First-principles data

| Crystal | Space group | Method | Result |
|---|---|---|---|
| La3AgIn3 | C2/m | DFT (r2SCAN) | g(E_F) 0.61 per eV per atom |
| SrMg2CrN4 | Pmn21 | DFT (r2SCAN) | formation energy per atom -0.9 eV/atom |
| CsLuW2O8 | P2/c | DFT (r2SCAN) | stiffness matrix element C11 50.1 GPa; stiffness matrix element C12 31.9 GPa; stiffness matrix element C13 7.4 GPa; stiffness matrix element C22 157 GPa; stiffness matrix element C23 41.2 GPa; stiffness matrix element C33 111 GPa |
| LaNi2GaP | P4/nmm | DFT (r2SCAN) | mean net atomic charge of La from Bader analysis 1.53 e; mean net atomic charge of Ni from Bader analysis -0.29 e; mean net atomic charge of Ga from Bader analysis -0.07 e; mean net atomic charge of P from Bader analysis -0.90 e |
| AmIrH6 | R-3m | DFT (r2SCAN) | shortest Ir–H distance 1.65 Å; shortest Am–H distance 2.51 Å |
| KSrCoH6 | F-43m | DFT (r2SCAN) | mean net atomic charge of K from Bader analysis 0.78 e; mean net atomic charge of Sr from Bader analysis 1.57 e; mean net atomic charge of Co from Bader analysis 0.42 e; mean net atomic charge of H from Bader analysis -0.46 e |
| Sr2GaSi3 | Fmmm | DFT (r2SCAN) | hyperbolic bandwidth 0.00 eV; avg. Im ε_inter for λ from 800 to 2500 nm 23 |
| C30H40CoN6 | P-1 | r2SCAN+rVV10 shifted to the HSE06 gap | static refractive index n(0) 1.69; electronic dielectric constant 2.86; refractive index at 589 nm 1.72; birefringence Δn at long wavelengths 0.160; birefringence Δn at 589 nm 0.173; Abbe coefficient 33 |
| CaCu2F6 | C2/m | DFT (r2SCAN) | computed E_gap 1.7 eV |
| CaZn2TeO6 | R3 | DFT (r2SCAN) | K/G 2.44; longitudinal wave speed c_L 6.18 km/s; shear sound velocity 3.18 km/s; v_m 3.56 km/s; Debye temperature θ_D 465 K; κ_L,min 1.3 W/mK |
| V2MoO8 | C2/m | DFT (r2SCAN) | density of states effective mass for electrons 0.76 m_e; N_c at 300 K 1.7e+19 cm^-3; energy separation between the two lowest conduction bands 0.66 eV; hole effective mass m_p* 2.6 m_e; m_dh* 4.4 m_e; effective density of states at the valence band edge at 300 K 2.3e+20 cm^-3 |
| La2CuAu | Pmn21 | DFT (r2SCAN) | volume per atom 26 Å³ per atom |
| Ba2YPaO6 | C2/m | DFT (r2SCAN) | shortest Pa–O distance 2.18 Å; shortest Y–O distance 2.26 Å; shortest Ba–O distance 2.68 Å |
| C32H36N2O4S2 | P-1 | r2SCAN+rVV10 shifted to the HSE06 gap | computed optical absorption onset relative to E_g 0.13 eV; optical absorption edge at 10 μm⁻¹ (direct transitions only) 2.87 eV; α at 589 nm (direct transitions only) 0.00 per μm; η_max of an ideal 0.5 μm thick solar cell (direct transitions only) 4.0 % |
| Rh2IrIn3 | Cmmm | DFT (r2SCAN) | Rh-4d N(E_F) per eV per Rh atom 0.84; Ir-5d N(E_F) per eV per Ir atom 0.73; In-5s N(E_F) per eV per In atom 0.021; In-5p N(E_F) per eV per In atom 0.20 |
| La2CoInSn | P4/mmm | DFT (r2SCAN) | CIELAB lightness 77; colour parameter a* -3; CIE 1976 b* coordinate -1; C*_ab 3 |